DFT results

* TiWO3 (space group C2/m), (100) surface, 5.2 Å film: r²SCAN electronic density of states near the Fermi level (within about 0.2 eV) 0.546 states/eV per atom
* Zr₃CAs (110) (space group #63), film 10.0 angstroms in thickness: r²SCAN mean NN distance 2.328 Å, geometric slab thickness excluding atomic radii 8.822 Å, minimum atomic pair distance r_min 2.106 Å
* hexagonal potassium lithium sulphate, neutral Li monovacancy, 42-atom cell, μi = μi(pure element): SevenNet-0 (machine-learned potential) defect formation enthalpy ΔHf 4.3 eV
* Hf₆NiSe₂ (101̄0) (space group #189), film 19.0 angstroms in thickness: r2SCAN-L calculated band gap 0.0 eV
* MgZnSiO₄ (space group #26), Cu on the Mg site, site fraction 1/4: GGA-PBEsol total spin magnetic moment of the cell 1 Bohr magnetons, maximum spin magnetic moment on a single atom 0.582 Bohr magnetons
* Ni₄Co₂AuIn₃ (space group #6): GGA-PBEsol net magnetization 0.4 Bohr magnetons per atom
* MgZn5Se4Te2 (space group P31m), As substituting for Se (site 1 of 2), 1 in 12: r2SCAN+D4 substitutional energy 2.3 eV
* TiIr₂ (space group #65): DFT-LDA calculated band gap 0.0 eV
* Cs₂BaI₄ (010) (space group #12), film 5.1 angstroms in thickness: r2SCAN+D4 (remark: doubtful: it includes the strain energy of another functional's geometry) surface energy γ 0.2 J m⁻²
* chalcopyrite ZnGeAs2 (space group I-42d), Mn substituting for Ge, 1 in 8: optB88-vdW total spin magnetic moment of the cell 3 Bohr magnetons, maximum spin magnetic moment on a single atom 3.566 Bohr magnetons
* TiAl2 (space group I41/amd), W substituting for Al (next to 8 Al and 4 Ti), 1 in 16: r²SCAN substitutional energy 1.0 eV
* Pt₂NiCuAl₆ (010) (space group #8), film 4.1 angstroms in thickness: r²SCAN work function φ 4.7 eV